| formula | space group | case | functional | remark | result |
|---|---|---|---|---|---|
| OH-terminated α-cristobalite SiO₂(101), 4.9 single SiOH/nm² | - | reaction O-Co(C5H5)* + H2O + H2O → O-Co(OH)* + CpH + H2O (co-reactant's ligand exchange; following O-H* + CoCp2 → O-Co(C5H5)* + CpH; the grafted Co is bonded to one O and one OH of the surface), surface cell area 1.63 nm² | r²SCAN+rVV10 | the reference surface isn't in its lowest form; the reference surface relaxed to a lower form | TS distance between the H and O atoms that become bonded 0.99 Å; TS distance between the H and C atoms that become bonded 1.40 Å; TS distance between the Co and O atoms that become bonded 1.88 Å; R(O-H) in the transition-state geometry, shorter of the two bonds broken 1.36 Å; TS bond length of the longer of the two O–H bonds that are cleaved 1.76 Å; TS bond length r(Co–C), shortest of 5 bonds broken in the reaction 2.05 Å |
| wurtzite AlN with Zn on 8.33% of the cation sites and Hf on 8.33% of the cation sites | - | (0001) film at -1% biaxial strain, one quasi-random Al40Zn4Hf4N48 cell, single domain | r²SCAN+rVV10 | not checked against measurements | stiffness tensor element c11 378 GPa; stiffness tensor element c12 157 GPa; stiffness tensor element c13 119 GPa; stiffness tensor element c33 350 GPa; stiffness tensor element c44 102 GPa |
| F at a subsurface interstitial site of Al-terminated θ-CuAl₂(001) | - | weakest-bound of 7 F_ads per cell (9.6 nm⁻²) taken to its lowest-energy site with depth between 2.15 and 5 Å, the rest remaining F_ads | BEEF-vdW on rescaled rev-vdW-DF2 geometries | the same calculation in rev-vdW-DF2 missed its lab check on pure metals; the layer reconstructs the surface, and other reconstructions may be lower | relative energy (on-surface fluorine taken as zero) 1.23 eV |
| single Ni self-adatom on Ni(111) under 1.5% biaxial tension | - | - | r²SCAN+rVV10 | this method missed its lab check on metal adatoms | E_ads (vs. isolated atom, negative = bound) -3.602 eV |
| aqueous [TaF(OH)4(H2O)] | - | octahedral, singlet | ωB97M-V/SMD//B3LYP-D4 with 12 explicit outer waters | - | sum of IAO charges on the outer-shell water molecules 0.11 e |
| NaLi5Sn4 | R3m | r2SCAN structure | r²SCAN + Boltzmann transport with a constant mean free path | not checked against measurements | transverse orbital magnetoresistance ratio averaged over three axes for field times mean free path of 100 T nm 2.4 %; transverse orbital magnetoresistance ratio averaged over three axes for field times mean free path of 1000 T nm 56 %; longitudinal orbital magnetoresistance Δρ/ρ at Bℓ = 100 T nm, averaged over three axes 1.3 %; longitudinal orbital magnetoresistance Δρ/ρ at Bℓ = 1000 T nm, averaged over three axes 23 % |
| SiH₃F* → SiH₃* + F* on the Si-terminated (10-11) surface of hexagonal MoSi₂ | - | - | RPBE//rev-vdW-DF2 | not checked against measurements | reaction energy with each species adsorbed separately -0.37 eV |
| gaseous IrOBr4 | - | name: tetrabromooxoiridium | r²SCAN-D4//ωB97X-D3(BJ) | not checked against measurements; lacks the spin-orbit correction | vertical ionization energy 9.37 eV |